Computed values

PET-OMat-S (machine-learned potential) predicts that Zr₃Ti₂Si₃ (Cmcm) (+1% isotropic strain within the (100) plane) has a cell volume per atom of 18 A^3/atom. DFT-PBEsol predicts that RbNa2Cu3P2 (R-3m) (remark: without LO-TO splitting) has a highest optical phonon frequency at Γ of 386 cm⁻¹.